Calculations on triclinic Sc3Al2InN6 (No. 2) (43% unlike-species pairs, P-1 ordering) with r2SCAN yield an average volume per atom of 10.7 Å^3/atom.